When the (001) surface plane of BaCuO<sub>2</sub>(O<sub>2</sub>) (P-1, no. 2) is calculated with r²SCAN+U, the surface energy σ is 0.33 J/m².